Calculations on an O atom (bonded to 3 In and 1 Ga; 2.98 Å from the defect) at an O vacancy (charge +2; the missing O was bonded to 4 In; nearest metals In at 2.2 Å, In at 2.4 Å, In at 2.7 Å, In at 2.8 Å and In at 3.5 Å) in amorphous phase of In-Ga-Zn-O with 10:1:1 cation stoichiometry with r2SCAN meta-GGA (remark: such values missed their lab check; a learned potential made the glass) yield a ¹⁷O NMR quadrupolar coupling parameter C_Q of -2.68 MHz and an asymmetry ηQ of the quadrupole coupling tensor of 0.57.
With r2SCAN meta-GGA, we obtain for an O atom (bonded to 2 Ga and 1 Zn; 2.79 Å from the defect) at interstitial H (charge -1; as H on metal; nearest metals Ga at 1.6 Å, Zn at 2.1 Å, Zn at 2.8 Å, Ga at 2.9 Å and Zn at 3.5 Å) in amorphous GaZnO_x (Ga/Zn = 2/1) (remark: such values missed their lab check; a learned potential made the glass; usually not the lowest form at this charge; includes a lasting rearrangement of the glass) a ¹⁷O NMR quadrupolar coupling parameter C_Q of 4.77 MHz and an asymmetry ηQ of the quadrupole coupling tensor of 0.31.
Calculations on an O atom (bonded to 3 In and 1 Ga; 2.48 Å from the defect) at an O vacancy holding two H (charge 0; as two H on metals; the missing O was bonded to 2 Ga; nearest metals Ga at 1.7 Å, Ga at 1.9 Å, Ga at 2.6 Å, In at 3.4 Å and In at 3.5 Å) in amorphous InGaO_x (In/Ga = 1/2) with LAK on r2SCAN geometries (remark: such values missed their lab check; a learned potential made the glass; includes a lasting rearrangement of the glass) yield a ¹⁷O NMR quadrupolar coupling parameter C_Q of 3.56 MHz.
Calculations on an O atom (bonded to 1 In and 2 Ga; 3.83 Å from the defect) at an O vacancy (charge 0; the missing O was bonded to 3 Ga; nearest metals Ga at 1.9 Å, Ga at 2.2 Å, Ga at 2.4 Å, Ga at 2.6 Å and Ga at 3.9 Å) in amorphous InGaO_x (In/Ga = 1/5) with HSE06 on r2SCAN geometries (remark: such values missed their lab check; a learned potential made the glass) yield a ¹⁷O NMR quadrupolar coupling parameter C_Q of 5.13 MHz.
Calculations on an O atom (bonded to 3 Ga; 3.62 Å from the defect) at interstitial H (charge +1; as a hydroxyl; nearest metals Ga at 2.3 Å, Zn at 2.4 Å, Zn at 2.8 Å, Ga at 3.0 Å and Ga at 3.3 Å) in amorphous Ga-Zn oxide (Ga:Zn = 5:1) with LAK on r2SCAN geometries (remark: such values missed their lab check; a learned potential made the glass) yield a ¹⁷O NMR quadrupolar coupling parameter C_Q of 6.20 MHz.
Calculations on an O atom (neighbours Ga at 1.91 Å (which has 5 O), Ga at 1.91 Å (5 O), In at 2.20 Å (5 O); 3.59 Å from the defect) at an O vacancy with one H 3.6 Å away (charge -1; as H on metal; the missing O was bonded to 2 In and 1 Ga; the metals nearest to the vacant site are Zn at 1.5 Å, In at 1.9 Å, Zn at 2.1 Å, Zn at 2.6 Å and Ga at 3.0 Å) in amorphous phase of InGaZnO4 (270 K/ps quench) with r2SCAN meta-GGA (remark: such values missed their lab check; a learned potential made the glass; metals trap two of the electrons, and in HSE06 such forms are almost never as stable as charge +1; includes a lasting rearrangement of the glass) yield a ¹⁷O NMR quadrupolar coupling parameter C_Q of 3.28 MHz and an asymmetry ηQ of the quadrupole coupling tensor of 0.73.
With HSE06 on r2SCAN geometries, we obtain for an O atom (bonded to 2 In and 1 Ga; 2.66 Å from the defect) at an O vacancy holding two H (charge +2; as one H on metal and a hydroxyl; the missing O was bonded to 2 In and 2 Zn; nearest metals Zn at 1.9 Å, In at 2.2 Å, In at 2.5 Å, Zn at 2.6 Å and Ga at 3.3 Å) in amorphous In-Ga-Zn oxide (In:Ga:Zn = 1:1:2) (remark: such values missed their lab check; a learned potential made the glass) a ¹⁷O NMR quadrupolar coupling parameter C_Q of 5.21 MHz.
Calculations on an O atom (bonded to 3 In; 3.27 Å from the defect) at an O vacancy (charge +2; the missing O was bonded to 3 In; nearest metals In at 2.3 Å, In at 2.4 Å, In at 2.4 Å, In at 3.2 Å and In at 3.5 Å) in amorphous InZnO_x (In/Zn = 5/1) with LAK on r2SCAN geometries (remark: such values missed their lab check; a learned potential made the glass) yield a ¹⁷O NMR quadrupolar coupling parameter C_Q of 4.56 MHz.
Calculations on an O atom (bonded to 4 In; 2.51 Å from the defect) at an O vacancy with one H 2.3 Å away (charge -1; as H on metal; the missing O was bonded to 3 In; the metals nearest to the vacant site are In at 1.3 Å, In at 2.0 Å, In at 2.5 Å, In at 3.7 Å and In at 3.8 Å) in amorphous InGaO_x (In/Ga = 3/1) with HSE06 on r2SCAN geometries (remark: such values missed their lab check; a learned potential made the glass; the structure isn't a minimum in HSE06; it may ionize in a larger cell; metals trap two of the electrons, and in HSE06 such forms are almost never as stable as charge +1; the sign means little, as η is near 1) yield a ¹⁷O NMR quadrupolar coupling parameter C_Q of -2.84 MHz.
With HSE06 on r2SCAN geometries, we obtain for an O atom (bonded to 4 Ga; 3.01 Å from the defect) at interstitial H (charge +1; as a hydroxyl; nearest metals Ga at 2.5 Å, Ga at 2.5 Å, Ga at 2.6 Å, Ga at 2.8 Å and Ga at 2.8 Å) in am-Ga2O3 (remark: such values missed their lab check; a learned potential made the glass; the sign means little, as η is near 1) a ¹⁷O NMR quadrupolar coupling parameter C_Q of -2.35 MHz.
Calculations on an O atom (bonded to 1 In and 2 Ga; to 2 In and 2 Ga without the defect; 3.87 Å from the defect) at an O vacancy (charge +2; the missing O was bonded to 2 In and 1 Ga; nearest metals Ga at 2.2 Å, In at 2.3 Å, In at 2.4 Å, Zn at 3.0 Å and In at 3.0 Å) in amorphous phase of In-Ga-Zn-O with 4:1:1 cation stoichiometry with LAK on r2SCAN geometries (remark: such values missed their lab check; a learned potential made the glass; includes a lasting rearrangement of the glass) yield a ¹⁷O NMR quadrupolar coupling parameter C_Q of 5.62 MHz.
Calculations on an O atom (bonded to 1 In, 1 Ga and 1 Zn at 1.82 to 2.12 Å) (the lower in coupling of 2 such) in amorphous phase of In-Ga-Zn-O with 1:3:6 cation stoichiometry (defect-free, quenched sample 8) with r2SCAN with semicore states (remark: such values missed their lab check; a learned potential made the glass) yield a ¹⁷O NMR quadrupolar coupling parameter C_Q of -4.39 MHz.
Calculations on an O atom (bonded to 1 In and 3 Zn; 2.91 Å from the defect) at interstitial H (charge -1; as a hydroxyl; nearest metals Zn at 2.4 Å, Zn at 2.5 Å, Zn at 2.7 Å, Zn at 2.8 Å and Zn at 2.8 Å) in amorphous InZnO_x (In/Zn = 1/5) with r2SCAN meta-GGA (remark: such values missed their lab check; a learned potential made the glass; it may ionize in a larger cell; metals trap two of the electrons, and in HSE06 such forms are almost never as stable as charge +1) yield a ¹⁷O NMR quadrupolar coupling parameter C_Q of -2.35 MHz and an asymmetry ηQ of the quadrupole coupling tensor of 0.82.
Calculations on an O atom (bonded to 2 In and 2 Zn; 2.46 Å from the defect) at an O vacancy holding two H (charge 0; as two H on metals; the missing O was bonded to 2 In and 2 Zn; nearest metals In at 2.1 Å, Zn at 2.2 Å, Zn at 2.4 Å, In at 2.8 Å and Zn at 3.0 Å) in amorphous InZnO_x (In/Zn = 1/2) with LAK on r2SCAN geometries (remark: such values missed their lab check; a learned potential made the glass; includes a lasting rearrangement of the glass; the sign means little, as η is near 1) yield a ¹⁷O NMR quadrupolar coupling parameter C_Q of -1.02 MHz.
With HSE06 on r2SCAN geometries, we obtain for an O atom (bonded to 2 In and 1 Ga; to 3 In and 1 Ga without the defect; 2.68 Å from the defect) at an O vacancy holding two H (charge +2; as one H on metal and a hydroxyl; the missing O was bonded to 1 In, 2 Ga and 1 Zn; nearest metals Ga at 1.7 Å, Zn at 2.0 Å, In at 2.2 Å, Ga at 2.9 Å and In at 3.8 Å) in amorphous In-Ga-Zn oxide (In:Ga:Zn = 2:1:1) (remark: such values missed their lab check; a learned potential made the glass) a ¹⁷O NMR quadrupolar coupling parameter C_Q of 4.77 MHz.
Calculations on an O atom (bonded to 1 In and 2 Ga; 3.02 Å from the defect) at an O vacancy holding two H (charge +2; as one H on metal and a hydroxyl; the missing O was bonded to 2 In and 2 Ga; nearest metals Ga at 1.9 Å, Ga at 2.4 Å, In at 2.5 Å, In at 3.0 Å and In at 3.4 Å) in amorphous phase of In-Ga-Zn-O with 2:3:1 cation stoichiometry with LAK on r2SCAN geometries (remark: such values missed their lab check; a learned potential made the glass) yield a ¹⁷O NMR quadrupolar coupling parameter C_Q of 3.90 MHz.
Calculations on an O atom (bonded to 2 In and 1 Zn at 1.92 to 2.08 Å) in amorphous phase of In-Ga-Zn-O with 3:2:1 cation stoichiometry (defect-free, quenched sample 7) with r2SCAN with semicore states (remark: such values missed their lab check; a learned potential made the glass) yield a ¹⁷O NMR quadrupolar coupling parameter C_Q of 6.72 MHz.
With LAK on r2SCAN geometries, we obtain for an O atom (bonded to 3 Ga; 2.29 Å from the defect) at an O vacancy (charge 0; the missing O was bonded to 1 In and 3 Ga; nearest metals Ga at 1.5 Å, Ga at 2.0 Å, Ga at 2.4 Å, In at 2.5 Å and Ga at 3.2 Å) in amorphous In-Ga-Zn oxide (In:Ga:Zn = 1:4:1) (remark: such values missed their lab check; a learned potential made the glass) a ¹⁷O NMR quadrupolar coupling parameter C_Q of 4.13 MHz.
Calculations on an O atom (bonded to 3 In; 2.93 Å from the defect) at an O vacancy holding one H (charge +1; as H on metal; the missing O was bonded to 1 In and 2 Zn; nearest metals Zn at 1.9 Å, Zn at 2.0 Å, In at 2.3 Å, Zn at 2.8 Å and Zn at 3.1 Å) in amorphous phase of In-Ga-Zn-O with 5:1:6 cation stoichiometry with r2SCAN meta-GGA (remark: such values missed their lab check; a learned potential made the glass; includes a lasting rearrangement of the glass) yield a ¹⁷O NMR quadrupolar coupling parameter C_Q of 5.48 MHz and an asymmetry ηQ of the quadrupole coupling tensor of 0.50.
With LAK on r2SCAN geometries, we obtain for an O atom (bonded to 4 In and 1 Zn; to 3 In and 1 Zn without the defect; 3.74 Å from the defect) at an O vacancy (charge +2; the missing O was bonded to 3 In; nearest metals In at 2.4 Å, In at 2.5 Å, Zn at 2.8 Å, In at 3.2 Å and In at 3.4 Å) in amorphous InZnO_x (In/Zn = 2/1) (remark: such values missed their lab check; a learned potential made the glass; the sign means little, as η is near 1) a ¹⁷O NMR quadrupolar coupling parameter C_Q of -1.36 MHz.
Calculations on an O atom (bonded to 2 Ga and 1 Zn; 3.42 Å from the defect) at an O vacancy holding one H (charge +1; as H on metal; the missing O was bonded to 2 In and 1 Ga; nearest metals Ga at 1.9 Å, In at 2.3 Å, In at 2.3 Å, Zn at 3.0 Å and In at 3.7 Å) in amorphous phase of In-Ga-Zn-O with 1:2:1 cation stoichiometry with LAK on r2SCAN geometries (remark: such values missed their lab check; a learned potential made the glass) yield a ¹⁷O NMR quadrupolar coupling parameter C_Q of 4.37 MHz.
With LAK on r2SCAN geometries, we obtain for an O atom (bonded to 1 In and 2 Ga; 3.08 Å from the defect) at an O vacancy (charge 0; the missing O was bonded to 2 In and 2 Ga; nearest metals Ga at 1.3 Å, In at 1.9 Å, In at 2.2 Å, Ga at 2.6 Å and Ga at 3.6 Å) in amorphous InGaO_x (In/Ga = 1/1) (remark: such values missed their lab check; a learned potential made the glass) a ¹⁷O NMR quadrupolar coupling parameter C_Q of 5.85 MHz.
With LAK on r2SCAN geometries, we obtain for an O atom (bonded to 3 In and 1 Zn; 3.89 Å from the defect) at an O vacancy holding one H (charge +1; as H on metal; the missing O was bonded to 1 In and 3 Zn; nearest metals Zn at 2.0 Å, In at 2.2 Å, Zn at 2.3 Å, In at 3.0 Å and Zn at 3.1 Å) in amorphous In-Zn oxide (In:Zn = 1:1) (remark: such values missed their lab check; a learned potential made the glass; includes a lasting rearrangement of the glass) a ¹⁷O NMR quadrupolar coupling parameter C_Q of -2.69 MHz.
Calculations on an O atom (bonded to 1 In and 3 Zn; 2.51 Å from the defect) at an O vacancy holding one H (charge -1; as H on metal; the missing O was bonded to 1 In and 2 Zn; nearest metals Zn at 1.2 Å, In at 1.8 Å, Zn at 2.0 Å, Zn at 3.2 Å and Zn at 3.3 Å) in amorphous phase of In-Ga-Zn-O with 2:1:3 cation stoichiometry with LAK on r2SCAN geometries (remark: such values missed their lab check; a learned potential made the glass; it may ionize in a larger cell; metals trap two of the electrons, and in HSE06 such forms are almost never as stable as charge +1) yield a ¹⁷O NMR quadrupolar coupling parameter C_Q of 3.09 MHz.
With HSE06 on r2SCAN geometries, we obtain for an O atom (bonded to 3 In and 1 Ga; 3.55 Å from the defect) at interstitial H (charge -1; as a hydroxyl; nearest metals In at 2.1 Å, In at 2.4 Å, In at 2.4 Å, In at 2.7 Å and In at 2.8 Å) in amorphous InGaO_x (In/Ga = 2/1) (remark: such values missed their lab check; a learned potential made the glass; the structure isn't a minimum in HSE06; it may ionize in a larger cell; metals trap two of the electrons, and in HSE06 such forms are almost never as stable as charge +1) a ¹⁷O NMR quadrupolar coupling parameter C_Q of 1.51 MHz.
Calculations on an O atom (bonded to 4 Zn at 1.94 to 2.23 Å) in amorphous GaZnO_x (Ga/Zn = 1/5) (defect-free, quenched sample 6) with r2SCAN with semicore states (remark: such values missed their lab check; a learned potential made the glass) yield a ¹⁷O NMR quadrupolar coupling parameter C_Q of -1.52 MHz.
With r2SCAN with semicore states, we obtain for an O atom (bonded to 2 Ga and 1 Zn at 1.82 to 2.02 Å) in amorphous GaZnO_x (Ga/Zn = 1/2) (defect-free, quenched sample 7) (remark: such values missed their lab check; a learned potential made the glass) a ¹⁷O NMR quadrupolar coupling parameter C_Q of 5.39 MHz.
With LAK on r2SCAN geometries, we obtain for an O atom (bonded to 2 Ga and 2 Zn at 1.88 to 2.06 Å) in amorphous GaZnO_x (Ga/Zn = 1/1) (defect-free, quenched sample 3) (remark: such values missed their lab check; a learned potential made the glass; the sign means little, as η is near 1) a ¹⁷O NMR quadrupolar coupling parameter C_Q of 3.04 MHz.